Simulation summary

| Formula | Case | Theory | Remark | Result |
|---|---|---|---|---|
| decomposition of surface-bound Al(CH3)2Cl to surface-bound Al(CH3)2 and Cl on Al-terminated RuAl(100) bearing an EtCp precoverage of 2.5 per nm² | simulation cell of 1.61 nm² in the surface plane | harmonic transition-state theory on RPBE//rev-vdW-DF2 | the saddle has no imaginary mode on a rigid slab; the layer rearranges into a higher form than its reference, and a lower one may exist; the search may have missed a lower arrangement of the layer; any barrier to entering the layer is left out; may be too fast, as any rise to the separated fragments isn't counted | log10 of the reactive sticking probability at 300 °C, assuming no blocking by the layer -16.6 |
| SiH2Cl2* dissociation to SiH2Cl* + Cl* on the Ru/Si termination of CsCl-type RuSi(110), O-precovered at 12.3 nm⁻² | simulation cell of 0.97 nm² in the surface plane | optB88-vdW//rev-vdW-DF2 | the same calculation in rev-vdW-DF2 missed its lab check on clean surfaces' barriers; the layer has a lower arrangement that the search missed; the surface itself rearranges; the layer rearranges into a higher form than its reference, and a lower one may exist; the search may have missed a lower arrangement of the layer; may include a further rebuilding of the surface; only an estimate, as no saddle converged | ETS relative to the gas-phase reactant 1.68 eV |